Compound; Symmetry; Case; Functional; Remark; Result
Hf0.5Zr0.5O2 with the monoclinic P21/c structure and dual cation substitution by Ca (3.12%) and Ta (6.25%); -; unstressed, disorder represented by a single Zr15Hf14Ta2CaO64 quasirandom cell; r2SCAN; not checked against measurements; energy relative to the polar Pca21 phase -52.8 meV per formula unit
SiO2(101) (α-cristobalite, 4.9 single silanols/nm²); -; "reaction O-WF5* + tBuOH → O-WF4(OtBu)* + HF (co-reactant's ligand exchange; following O-H* + WF6 → O-WF5* + HF; the grafted W is bonded to one O of the surface), simulation box cross-sectional area: 1.63 nm2"; HSE06-D3(BJ)//r²SCAN+rVV10 with a ωB97M-V cluster correction; not checked against measurements; "adsorption energy before reaction (negative if bound) -1.00 eV; reaction energy (from the separated reactants to the separated products) -0.53 eV; reaction energy (from the separated reactants to the adsorbed products, before desorption) -0.59 eV; desorption energy of the gaseous product 0.06 eV"
AlSb; F-43m; O on Sb's site at the Al core of the 30° Shockley partial, Burgers vector 1/6⟨112⟩, line along ⟨110⟩, glide plane (111), core structure: glide set, with its core atoms paired along the line, one defect per 17.5 Å of line; r2SCAN; -; "distance from O to its nearest atom (in the bulk, charge -1) 1.87 Å; Löwdin charge of O (in the bulk, charge -1) -0.82 e"
amorphous indium gallium oxide with an atomic In:Ga ratio of 1:2; -; "O atom (bonded to 1 In and 2 Ga; 3.17 Å from the defect) at interstitial H (charge +1; as a hydroxyl; nearest metals Ga at 2.4 Å, Ga at 2.5 Å, In at 3.0 Å, Ga at 3.2 Å and Ga at 3.3 Å)"; r2SCAN; "such values missed their lab check; a learned potential made the glass; includes a lasting rearrangement of the glass"; "quadrupole coupling C_Q of ¹⁷O 5.35 MHz; field-gradient asymmetry η 0.35"
an O vacancy near the interface of nitrided SiO2 on the polar faces of 4H-SiC; -; 0.4 Å into the amorphous SiO2 from interface 1, the Si face, (0001), of 4H-SiC against nitrided SiO2, total charge 0, reaction: Si-Si + NH3 → Si-NH2 + H-Si; HISS; "one path at one site in one model; an end point may not be fully relaxed; may include a change elsewhere in the stack; not checked against measurements"; energy of the final state relative to the neutral site alone and NH3 in the gas -0.62 eV
α-quartz germanium oxide; P3_121; (N_{O}–Hf_{Ge}) defect complex, energetically preferred configuration in each charge state; HSE06; "the pair may not be bound; not checked against measurements"; relaxation volume (charge 0) 21.0 Å³
the reaction HCOOH* → COOH* + H* on Mo(321) precovered with 10.8 F per nm²; -; 1.11 nm² cell; optB88-vdW//rev-vdW-DF2; "not checked against measurements; the layer rearranges into a higher form than its reference, and a lower one may exist"; reaction energy (each species adsorbed separately) 0.11 eV
hydroxylated (0001) surface of α-Al2O3 at a bridging OH coverage of 15.3 nm⁻²; -; "band of the bend of OH bonded to two Al and Ru (the 3rd highest in wavenumber of 3 such; 2 modes per cell) at the reacting site after the step O-H* + Ru(EtCp)2 → O-Ru(EtCp)* + EtCpH, computational cell 1.4 nm² in area"; r²SCAN+rVV10; the product may have lower forms; share of the named motion in the band 66 %
monoclinic zirconium oxide; -; Ba_{Zr} defect, M_tot = 1 μ_B at q = -1, M_tot = 0 μ_B at q = -2; DD-r²SCAN; "one charge is never the lowest (negative U); the host also self-traps holes; such values missed their lab check"; "vertical emission energy if radiative (hole capture at charge -2) 0.57 eV; vertical photoionization energy (hole release from charge -1) 3.54 eV"
clean (110)-oriented GaAs surface; -; "Ti atom (in C6H18N3Ti; bonded to 3 N, and to As of the surface) of the adsorbed product of the step Ti(NMe2)4 → Ti(NMe2)3* + NMe2*, adsorbed at a surface density of 0.74 × 10¹⁴ per cm²"; HSE06 ΔSCF on r²SCAN+rVV10 geometries; "its lab check passed, but had no case like this; its calibration, in a metal, may not carry over; the product may have lower forms; less sure, as electrons probably drifted into a level that the hole pulls down; less sure for a transition metal in a compound"; core-level Ti 2p3/2 binding energy (from the vacuum level of the adsorbate-free surface, calibrated to one measured line) 460.74 eV
cubic indium sesquioxide; -; (Zn_{In}–Ge_{In}) defect complex, defect charge 0, sites: In (6 × O at 2.18 Å) and In (6 × O at 2.13–2.23 Å); r2SCAN; -; "Bader charge of O (mean over 2 atoms 3.5 Å from the defect's centre) -1.28 e; Bader charge of O (one atom 3.6 Å from the defect's centre) -1.28 e; Bader charge of In (one atom 3.9 Å from the defect's centre) 1.94 e; Bader charge of In (one atom 4.5 Å from the defect's centre) 1.93 e; Bader charge of O (one atom 5.6 Å from the defect's centre) -1.29 e"
gaseous TaF(OH); -; name: fluoro(hydroxo)tantalum; binary-encounter-Bethe (BEB) theory on G0W0 levels//ωB97X-D3(BJ); "not checked against measurements; a ground state's spin is unsure"; "total electron-impact ionization cross section at 8 eV 0.133 Å²; total electron-impact ionization cross section at 10 eV 0.829 Å²; total electron-impact ionization cross section at 12 eV 1.51 Å²; total electron-impact ionization cross section at 15 eV 2.58 Å²; total electron-impact ionization cross section at 20 eV 4.43 Å²; total electron-impact ionization cross section at 30 eV 6.75 Å²"
aqueous-phase scission of the tin–oxygen bond in Sn(OH)2F-OSn(OH)3 (a molecular model for SnO2) by the OH⁻ ion; -; 3 additional explicit water molecules, 1 M etchant, hydrolysis; r²SCAN-D4/SMD//B3LYP-D4; "this method missed its lab check; the change with temperature is unreliable; the metal has fewer neighbors than in many solids, so may react far more easily than its film; the metal may hold too few waters; ωB97M-V's barriers on metals are below measured ones; forms with a further bridge, which can be much lower, were left out"; log10 of the Eyring rate per bond in s⁻¹ (80 °C, 1 mol/L of etchant) 5.6
reactant complex of the gas-phase ligand exchange Co(tmeda)Cl2 + SiH2I2 → Co(tmeda)ClI + SiH2ClI; -; "quartet; tmeda: tetramethylethylenediamine"; PW6B95-D3(BJ)//ωB97X-D3(BJ); not checked against measurements; enthalpy at 298 K relative to the separated reactants -30.0 kJ/mol
amorphous multicomponent oxide with In, Ga and Zn cations in a mole ratio of 5:1:6; -; "O atom (bonded to 1 In, 1 Ga and 1 Zn; to 1 In, 1 Ga and 2 Zn without the defect; 1.76 Å from the defect) at interstitial H (charge -1; as a hydroxyl; nearest metals Zn at 2.3 Å, Zn at 2.4 Å, Zn at 2.5 Å, In at 2.9 Å and Zn at 2.9 Å)"; r2SCAN; "not checked against measurements; a learned potential made the glass; it may ionize in a larger cell; metals trap two of the electrons, and in HSE06 such forms are almost never as stable as charge +1; includes a lasting rearrangement of the glass; without the cell's charged background, about 0.2 eV higher per unit of positive charge; with the core hole its sign may differ"; "initial-state O 1s binding-energy shift (relative to its element's mean in the defect-free film) 0.54 eV; initial-state O 1s binding-energy shift (relative to the same atom without the defect) -0.35 eV"
cubic CaO (calcia); Fm-3m; under uniaxial tension along [100], all other stress components relaxed; r2SCAN; -; "stiffness of the softest long-wavelength acoustic wave (at 5% tensile strain) 60.3 GPa; stiffness of the softest long-wavelength acoustic wave (at 7.5% tensile strain) 47.8 GPa"
ordered Hf0.5Zr0.5O2; Pc; (V_{Zr}–V_{O}) defect complex, O site, 1 Hf + 2 Zr neighbours at a mean 2.11 Å, net moment 1 μB at charge -1 and 0 μB at charge -2; DD-r²SCAN; "one charge is never the lowest (negative U); the carrier changes its orbital on the way; the host also self-traps holes; from an extrapolated curve; such barriers missed their lab check, and real ones can be far lower"; classical capture barrier from the configuration-coordinate curves (hole capture at charge -2) 0.03 eV
alpha-antimony tritelluride; -; Ni_{Sb} defect, Δμi = 0 for all elements, relative to the elemental phases; r²SCAN+rVV10 with HSE06 band edges; "an unsure finite-size correction; not checked against measurements"; "formation energy with Fermi level in mid gap 0.31 eV; most stable charge with Fermi level in mid gap -1 e"
reaction Ir(EtCp)(chd)(g) + 9/2 CH3OH(g) → Ir(s) + 13/2 C2H4(g) + 9/2 HCHO(g); -; chd: 1,3-cyclohexadiene; ωB97M(2) with measured sublimation enthalpies; the same calculation in ωB97M-V missed its lab check; reaction enthalpy at 298 K 6.82 eV
LiNbO3-type lithium metatantalate; -; Er_{Ta} defect, dopant-favourable growth limit, (Δμ_Er, Δμ_Ta) = (-8.34, -8.51) eV with respect to the elements; r²SCAN with HSE06 band edges + a polaron self-interaction correction; "the guest's 4f shell is frozen; not checked against measurements"; formation energy with Fermi level at valence band top (charge -1) 5.56 eV
reaction HCOOH* → HCO* + OH* on Rh(111) precovered with 1.9 (MeCp) per nm²; -; slab area 1.57 × 10⁻¹⁴ cm² per cell; r²SCAN+rVV10//rev-vdW-DF2; "not checked against measurements; the slab's lower magnetic state isn't used"; reaction energy (each species adsorbed separately) -0.36 eV
the reactant complex of the gas-phase abstraction Ni(Me-amd)2 + OH → Ni(CH3NC(CH2)NCH3)(Me-amd) + H2O; -; "doublet; Me-amd: N,N'-dimethylacetamidinate"; ωB97X-D3(BJ); -; "entropy at 298 K and 1 bar relative to the separated reactants -141.9 J/(mol K); Ni-O distance (additional bond between the two reactants) 1.81 Å; Ni-O Mayer bond order (additional bond between the two reactants) 1.03; total Hirshfeld charge on the first reactant's atoms 0.28 e; net spin population on the first reactant's atoms 0.97"
wurtzite AlN(0001) film sandwiched between Ti-terminated TiN(111) electrodes under short-circuit conditions; -; 8 cation planes thick, rock-salt TiN strained to fit the film, abrupt single-domain model, with 1/3 N removed for each outermost cation at its top interface; spin-polarized r²SCAN+rVV10 on geometries relaxed without spin; not checked against measurements; energy difference between the polarities (polarized up minus down) 0.10 J/m²
baddeleyite-type hafnium dioxide; -; (Sc_{Hf}–Mg_{Hf}) defect complex, charge 0, spin 1/2, about C1 symmetry, nucleus: O with 1 O at 1.33 Å, 1 Mg at 2.28 Å and 1 Hf at 2.31 Å, 1.33 Å from the atom with the most spin; r²SCAN on HSE06 geometries; -; net spin on the atom (in its Voronoi cell) 0.393 electrons